Q: What does r2SCAN give for LiCaAlN₂ (#14) (T = 600 K)?
A: The lattice thermal conductivity κ_L in the a direction is 4.4 W/m·K, the b-direction phonon thermal conductivity k_ph is 5.0 W/m·K and the lattice thermal conductivity along the c axis is 5.1 W/m·K.